Compound  Space group  System  Functional  Formation energy from the elements [eV/atom]  measured
Co1 Fe2 Na2 O5  P2_1  -  r2SCAN  -1.62  -
Si3 Tc1 Ti4  I4/mcm  -  r2SCAN  -0.79  -
molybdenum tribromide (MoBr3)  Pm-3m  -  r2SCAN+U  -0.54  MoBr3 (phase not stated): formation enthalpy = -284 kJ/mol, or -0.736 eV/atom (298 K)
Ce1 Co2 Ni3  Cmmm  -  r2SCAN  -0.19  -
B2 Mn1 Mo1  I4_1md  NM calculation  r2SCAN  -0.28  -
VO2(M1)  P21/c  no spin  r2SCAN  -2.57  V2O4 (α, P21/c): formation enthalpy = -341.1 kcal/mol (298 K)
Cl2 H2 O5  P1  -  PBE+D3  -0.26  -
La2Co9Ni8  R-3m  -  r2SCAN  -0.08  -
B4 Ba1 Ni2 Ru2  P-4  -  PBE  -0.24  -
Mg5 Ni3 Zn2  Cmcm  -  r2SCAN  -0.09  -
Co7 Fe4 Nb2  R-3m  -  PBE  -0.02  -
Ag1 Co3 Cr1 Se5  P3m1  -  r2SCAN  -0.39  -
Fe1 Ru4 Si3  Im-3m  -  r2SCAN+rVV10  -0.58  -
Fe1 Ga2 Zr6  P-62m  -  r2SCAN  -0.35  -
Li3VO4  I-42m  -  r2SCAN+D3  -2.56  -
titanium oxyfluoride (TiOF2)  P-6m2  -  r2SCAN+U  -3.50  -
CoNbO4  C2/m  -  PBE  -1.95  -
Cs2 I4 Te1  P4/mmm  -  r2SCAN+rVV10  -1.07  -
Cl3 Ge1 H4 Sb1  R3m  -  r2SCAN+D4  -0.39  -
Hf2PdSi  Amm2  -  PBE  -0.70  -
Ca1 Cr1 F4  I4/mcm  -  r2SCAN  -3.50  -
In1 Ta5  P4/mmm  -  PBE  0.04  -
Al2 Cs1 K1 Mn3 O9  Cmcm  -  r2SCAN+U  -2.40  -
As1 B1 V2  R-3m  -  PBE  -0.35  -
B1 Be5 Pd2  R3m  -  r2SCAN  -0.05  -
fcc copper  -  -  r2SCAN  0.00  -
Mn5Rh4Te4  P-43m  -  r2SCAN+rVV10  -0.37  -
Na2 O1 Se2 V2  I4/mmm  -  r2SCAN+rVV10  -1.50  -
Ba3Ca2Cl9  I-4m2  -  r2SCAN+rVV10  -2.75  -
Mg2 Pt2 Sb3 Sm1  P3m1  -  r2SCAN  -0.92  -
RaPtO3  Pnma  -  r2SCAN  -1.69  -
Y2CuCoO6  R-3  -  r2SCAN+rVV10  -2.47  -